DFT results

crystal	case	method	remark	result
near-interfacial O_i defect in an a-SiO2/a-InGaZnO4 stack	on the a-SiO2 side, 1.8 Å from interface 1, bonds to Si: 2 at charge +2, 2 at charge -2	DFT-HSE06	one site in one model; a metastable level; includes a wider rearrangement of the stack; the defect moves or rebonds away from this site; not converged with the cell's size; an unsure charge correction; its depth differs with its charge; this method missed its lab check	(+2/+1) charge transition level above the VBM of amorphous InGaZnO4 1.41 eV; thermodynamic transition level (+2/+1), energy below the conduction band minimum of amorphous InGaZnO4 1.22 eV; (+2/+1) charge transition level above the VBM of amorphous SiO2 1.91 eV; thermodynamic transition level (+2/+1), energy below the conduction band minimum of amorphous SiO2 5.56 eV
N_O near the a-Al2O3/a-InGaZnO4 interface	2.7 Å from interface 2 in a-InGaZnO4, coordinated by 1 Ga, 2 In and 1 Zn	TASK	one site in one model; a metastable level in HSE06; the glass itself may hold the carrier; includes a wider rearrangement of the stack; the same calculation in HSE06 missed its lab check	(0/-1) charge transition level above the VBM of amorphous InGaZnO4 0.61 eV